Task: estimate the B3LYP-D4/C-PCM with 12 explicit outer waters result for the water-solvated [WO(C6H4O2)(C6H5O2)2] complex (octahedral, singlet, ligand bound by 4 phenolic O and 1 phenolic OH, protonated at coordinated phenolic O and phenolic O; ligand, in any protonation state: catecholate).
Answer: d_mean(W–O_phenolic) 1.946 Å, mean bond length from W to the ligand's phenolic OH 2.311 Å, mean W–oxo bond distance 1.728 Å, number of solute–H···OH₂ hydrogen bonds to the outer waters 2 and H-bond count with outer waters (solute as acceptor) 4